{"formula": "gas-phase dissociation GeH3(SiMe3)⁺ → GeH3 + SiMe3⁺", "xc": "ωB97M-V//ωB97X-D3(BJ)", "remark": "not checked against measurements", "dissociation energy at 0 K [eV]": 0.86}
{"formula": "the gas-phase reaction PBr → P + Br", "xc": "ωB97M(2)//PBE0-D3(BJ)", "bond dissociation enthalpy, ΔH_298 [kJ/mol]": 260.4}
{"formula": "4H-SiC:Bi (P63mc, [Bi] = 3.0×10²¹ cm⁻³, 6.25% of C sites)", "case": "dopants: neutral and periodic, site: hexagonal, neighbors: 4 Si, lattice: undoped r2SCAN, site symmetry: 3m, SOC: off", "xc": "r²SCAN", "remark": "not checked against measurements; another form is close in energy, and other methods may prefer it; the valence band edge is ill-defined", "calculated mean energy of the lowest minority-spin impurity band in the gap (above the valence band edge) [eV]": 0.37, "calculated bottom of the lowest minority-spin impurity band in the gap (above the valence band edge) [eV]": -0.03, "calculated top of the lowest minority-spin impurity band in the gap (above the valence band edge) [eV]": 0.87, "occupancy of the lowest minority-spin impurity band in the band gap [%]": 100, "share on Bi of the lowest minority-spin impurity band in the gap [%]": 30, "neighbor-atom character around Bi of the lowest in-gap impurity band in the minority-spin channel [%]": 18}
{"formula": "sapphire (Al2O3)", "case": "complex of interstitial hydrogen and interstitial hydrogen (H(i)–H(i)), charge -1, spin 1/2, about C1 symmetry, nucleus: Al with 6 O at 1.87 to 2.00 Å and 1 H at 1.91 Å, 1.91 Å from the atom with the most spin", "xc": "PBEsol on HSE06 geometries", "remark": "this charge is never the stable one", "quadrupole coupling constant CQ(²⁷Al) [MHz]": -2.35, "atomic spin population (Voronoi partitioning) [electrons]": 0.008}
{"formula": "pristine RuAl(110)", "case": "Cl atom (in BCl2; bonded to B, and to Ru of the surface; one of 2 alike) of reacted BCl3 (split into BCl2 (on Ru) and Cl (on Al and Ru)), adsorbed at an areal density of 1.00/nm²", "xc": "PBEsol ΔSCF on r²SCAN+rVV10 geometries", "remark": "its lab check passed, but had no case like this; other products may be lower", "Cl 2p3/2 binding energy (referenced to the Fermi level, calibrated to one measured line) [eV]": 199.27}
{"formula": "single gas-phase pair of neutral Na and Ba atoms", "case": "most stable electronic state found, E = 0 for the dissociated atoms", "xc": "scalar-relativistic ωB97M-V", "remark": "not checked against measurements", "pair potential V(r) at r = 1.8 Å [eV]": 8.663, "pair potential V(r) at r = 2 Å [eV]": 4.967, "pair potential V(r) at r = 2.2 Å [eV]": 3.045, "pair potential V(r) at r = 2.4 Å [eV]": 1.981, "pair potential V(r) at r = 2.6 Å [eV]": 1.338, "pair potential V(r) at r = 2.8 Å [eV]": 0.732}
{"formula": "Ti adatom on Al-terminated L10 TiAl(100)", "case": "most stable bulk-truncated termination", "xc": "RPBE", "remark": "the same calculation in r2SCAN missed its lab check on pure metals' adatoms; uses lower magnetic states in which it wasn't relaxed", "activation energy for migration along [010] [eV]": 0.32, "sum of formation and migration energies for diffusion along [010], stoichiometric composition at 300 °C [eV]": 0.95, "activation energy for migration across [010] [eV]": 0.82, "diffusion activation energy Q = E_f + Em across [010], stoichiometric crystal at 300 °C [eV]": 1.46}
{"formula": "gas-phase reaction Hf(CH3O)(MeCp)2(CH3) + Si(OH)(NH2)3 → Hf(OSi(NH2)3)(CH3O)(MeCp)(CH3) + MeCpH", "case": "second reactant: a molecular model of a silanol on nitride; surface modeled: silicon nitride; MeCpH: 1-methylcyclopentadiene", "xc": "ωB97X-D3(BJ)", "entropy change of the reaction at 298 K and 1 bar [J/(mol K)]": 21.0, "ΣZPE(products) − ΣZPE(reactants) [kJ/mol]": -5.7}
{"formula": "the reaction cyclo[C(CH2CH3)(O)CHCHCHCH]* → (EtCp)* + O* on Ir(111)", "xc": "RPBE//rev-vdW-DF2", "activation barrier relative to the adsorbed reactant [eV]": 1.05}
{"formula": "the gas-phase ligand exchange TiBr4 + SiH2Cl2 → TiHBr3 + SiHBrCl2", "xc": "PBE0-D3(BJ)//ωB97X-D3(BJ)", "remark": "not checked against measurements; part of the path wasn't followed, so the barrier may be higher", "relative enthalpy ΔH of the singlet TS at 298 K (separated reactants as zero) [kJ/mol]": 94.0}
{"formula": "Pt(MeCp)Me3 adsorbed on bare Cu(111)", "case": "molecularly adsorbed at 1.14 per nm²", "xc": "r²SCAN+rVV10", "remark": "this method missed its lab check", "Ead (negative values indicate attraction to the surface) [eV]": -0.94}
{"formula": "gas-phase dissociative electron attachment e⁻ + SnH2(tBu) → SnH(tBu) + H⁻", "xc": "CCSD(T)//ωB97X-D3(BJ)", "remark": "not checked against measurements", "thermodynamic threshold energy at 0 K [eV]": 1.31}
{"formula": "B2 PdIn", "case": "crystal structure from r2SCAN", "xc": "PBEsol + Boltzmann transport with a constant mean free path", "remark": "the same calculation in r2SCAN missed its lab check", "single-band carrier concentration at 295 K from the absolute value of the mean RH [×10²² cm⁻³]": 13.4, "Hall mobility per nm of mean free path at 295 K [cm² V⁻¹ s⁻¹]": 0.522}
{"formula": "anatase TiO2:Y,F (2 Y replacing Ti, 2 F replacing O, 8-formula-unit cell)", "case": "lowest-energy configuration in the search, zero-stress geometry, symmetry P-1", "xc": "r²SCAN+rVV10", "remark": "not checked against measurements; the anatase cell is partly reconstructed", "min(a, b, c) [angstrom]": 3.661, "second-longest lattice constant [angstrom]": 3.741, "longest lattice parameter [angstrom]": 10.804, "volume per formula unit [Å³]": 36.53, "maximum atomic displacement from ideal positions [angstrom]": 1.06}
{"formula": "monoclinic HfO2", "case": "Tc on Hf's site, net spin 1 μB at charge -2 and 0 μB at charge -3", "xc": "HSE06", "remark": "one charge is never the lowest (negative U); a lower electronic state was found; such values missed their lab check", "ΔE_rel at q = -2, initial geometry q = -3 [eV]": 1.44, "ΔE_rel at q = -3, initial geometry q = -2 [eV]": 1.34}
{"formula": "bare Rh(111)", "case": "C atom (bonded to 2 O and C, and to Rh of the surface) of intact adsorbed CF3COOH, coverage 1.01 per nm²", "xc": "PBEsol ΔSCF on r²SCAN+rVV10 geometries", "remark": "its lab check passed, but had no case like this", "C 1s binding energy (referenced to the Fermi level, calibrated to one measured line) [eV]": 286.45}
{"formula": "single gas-phase pair of neutral He and Rh atoms", "case": "lowest electronic state found, classical scattering, repulsive part of the potential, vs. center-of-mass energy", "xc": "scalar-relativistic MP2", "remark": "not checked against measurements; less sure, as one determinant describes the pair poorly", "transport cross section at 100 eV [Å²]": 1.50, "transport cross section at 300 eV [Å²]": 0.788, "transport cross section at 1000 eV [Å²]": 0.333, "transport cross section at 3000 eV [Å²]": 0.119}
{"formula": "wurtzite AlN co-doped with Zn (12.5% of cation sites) and Mo (4.17% of cation sites)", "case": "zero external stress, random alloy modelled by one Al40Zn6Mo2N48 SQS, no domain walls", "xc": "r²SCAN+rVV10", "remark": "this method missed its lab check; the gap is narrow, which makes responses unsure", "piezoelectric tensor component d33 [pm/V]": 6.6, "piezoelectric tensor component d31 [pm/V]": -2.6, "piezoelectric tensor component d15 [pm/V]": -2.7, "effective d33,f of a film clamped by its substrate, along c [pm/V]": 4.88}
{"formula": "CoSi2", "sg": "Fm-3m, cubic", "case": "isolated 3.99 nm thick (111) slab, atomic layers: 39, termination: Si on Co (both surfaces), as-cut outer layer spacing: 0.77 Å", "xc": "RPBE on rescaled r²SCAN geometries", "density of states at the Fermi level [states/(eV atom)]": 0.426}
{"formula": "gaseous Sn(OH)(dmap)", "case": "name: (1-dimethylamino-2-propoxo)(hydroxo)tin", "xc": "ωB97X-D3(BJ)", "zero-point vibrational energy (ZPVE) [eV]": 5.093}
{"formula": "amorphous In-Zn oxide (In:Zn = 1:2)", "case": "In atom (neighbours O at 2.14, 2.16, 2.17, 2.18, 2.24 and 2.31 Å; nearest metal Zn at 3.04 Å; 4.23 Å from the defect) at interstitial H (charge 0; as H on metal; nearest metals Zn at 1.7 Å, In at 2.1 Å, In at 2.5 Å, Zn at 2.9 Å and Zn at 3.0 Å)", "xc": "HSE06 on r²SCAN geometries", "remark": "a learned potential made the glass; the structure isn't a minimum in HSE06; this method's Ga and In couplings were 30 to 70% too small in two measured radicals; the isotropic part lacks core polarization; this form is never the stable one in HSE06", "A_iso(¹¹⁵In) [MHz]": -52.9, "principal value of A(¹¹⁵In) with the smallest magnitude [MHz]": -50.2, "¹¹⁵In A-tensor principal value (middle by absolute value) [MHz]": -54.2, "principal ¹¹⁵In hyperfine coupling constant of greatest magnitude [MHz]": -54.4}
{"formula": "amorphous-phase InGaZnO4", "case": "In atom (bonded to 5 O at 2.09 to 2.22 Å), pristine, quenched model 4", "xc": "HSE06 on r²SCAN geometries", "remark": "such values missed their lab check, which had only other elements; a learned potential made the glass; the sign means little, as η is near 1", "quadrupole coupling constant C_Q of ¹¹⁵In [MHz]": -122}
{"formula": "clean Si(111)-2×2 adatom surface", "case": "reaction SiH4(g) → SiH3* + H* (dissociative adsorption; SiH3 goes to the Si rest atom and H to the Si adatom) at an adatom and the nearest rest atom (bare Si and bare Si), 1.54 nm² supercell", "xc": "transition-state theory on RPBE//r²SCAN+rVV10", "remark": "r2SCAN+rVV10 missed its lab check on barriers", "log rate (base 10, s⁻¹ per free site) with the gas at 1 Torr as the initial state, at 400 °C": -3.1, "log rate (base 10, s⁻¹ per free site) with the gas at 1 Torr as the initial state, at 600 °C": -1.6, "log rate (base 10, s⁻¹ per free site) with the gas at 1 Torr as the initial state, at 800 °C": -0.5, "log rate (base 10, s⁻¹ per free site) with the gas at 1 Torr as the initial state, at 1000 °C": 0.2}
{"formula": "gaseous HfF4(AsH3)", "case": "name: (arsine)tetrafluorohafnium", "xc": "ωB97M-V without VV10//ωB97X-D3(BJ)", "remark": "not checked against measurements", "electronic contribution to the mean static polarizability [Å³]": 10.1}
{"formula": "(10-10) face of AlN with all outermost Al singly NH2-terminated and all outermost N singly H-terminated", "case": "reaction NH2* + H2S → SH* + NH3 (surface group's replacement), cell area 0.93 nm²", "xc": "rev-vdW-DF2//r²SCAN+rVV10", "remark": "not checked against measurements", "activation barrier (from an intermediate) [eV]": 1.09, "ΔETS (vs. separated reactants) [eV]": 0.64, "ΔE‡_rev (adsorbed products → TS) [eV]": 1.19, "overall Ea (max. rise from any state to a later state, incl. desorption) [eV]": 1.09}
{"formula": "AlH(CH3)2* + TiF4* -> AlH(CH3)2F* + TiF3* on Al-terminated Al3Ti (110)", "xc": "RPBE//rev-vdW-DF2", "activation barrier from reactants adsorbed at infinite separation [eV]": 0.85}
{"formula": "SiO on Al/Co-terminated CoAl(110)", "xc": "optB88-vdW//rev-vdW-DF2", "remark": "the same calculation in rev-vdW-DF2 missed its lab check on binding energies", "free energy of adsorption with harmonic vibrational contributions at 200 °C and 10 Pa [eV]": -1.48, "free energy of adsorption with harmonic vibrational contributions at 300 °C and 10 Pa [eV]": -1.23, "free energy of adsorption with harmonic vibrational contributions at 400 °C and 10 Pa [eV]": -0.99}
{"formula": "amorphous oxide of In and Zn in the atomic ratio 5:1", "case": "In atom (with a share of the trapped electrons; neighbours O at 2.19, 2.24, 2.27, 2.29 and 2.40 Å; nearest metal In at 2.99 Å; 2.01 Å from the defect) at an O vacancy (charge 0; the missing O was bonded to 4 In; nearest metals In at 1.8 Å, In at 2.0 Å, In at 2.8 Å, In at 2.8 Å and In at 3.7 Å)", "xc": "HSE06 ΔSCF on r²SCAN geometries", "remark": "not checked against measurements; a learned potential made the glass; the structure isn't a minimum in HSE06; it may ionize in a larger cell; includes a lasting rearrangement of the glass", "In 3d core-level binding energy shift relative to the In average in the defect-free film [eV]": -0.82}
{"formula": "gas-phase electron-impact dissociative ionization RuClBr2 + e⁻ → Cl⁺ + RuBr2 + 2e⁻", "xc": "r²SCAN-D4//ωB97X-D3(BJ)", "remark": "not checked against measurements", "thermodynamic threshold energy at 0 K [eV]": 15.92}
{"formula": "oxygen vacancy near the a-Al2O3/a-InGaZn4O7 interface", "case": "at a depth of 1.4 Å in amorphous InGaZn4O7 from interface 2, with 2 In and 2 Zn nearest neighbors", "xc": "HSE06", "remark": "one site in one model; the glass itself may hold the carrier; not converged with the cell's size; a lower structure may be missing; this method missed its lab check", "(+2/0) charge transition level above the VBM of amorphous InGaZn4O7 [eV]": 2.32, "conduction band minimum of amorphous InGaZn4O7 minus the (+2/0) charge transition level [eV]": 0.16, "(+2/0) charge transition level above the VBM of amorphous Al2O3 [eV]": 2.46, "conduction band minimum of amorphous Al2O3 minus the (+2/0) charge transition level [eV]": 2.98}
{"formula": "the gas-phase dissociative electron attachment e⁻ + BCl2(NSi2H6) → BCl(NSi2H6) + Cl⁻", "xc": "B2GP-PLYP-D3(BJ)//ωB97X-D3(BJ)", "remark": "not checked against measurements", "thermodynamic threshold energy at 0 K [eV]": 1.55}
{"formula": "c-In2O3", "case": "interstitial copper (Cu(i)), at the chemical-potential limit giving the lowest formation energy, Δμ(Cu) = 0 eV (elemental reference)", "xc": "r²SCAN with HSE06 band edges", "remark": "a lower state may be missing; not checked against measurements", "ΔEf(q = +2) with the Fermi energy at the VBM [eV]": -1.59, "ΔEf(q = +1) with the Fermi energy at the VBM [eV]": -0.16, "formation energy with the Fermi level at midgap [eV]": 1.02}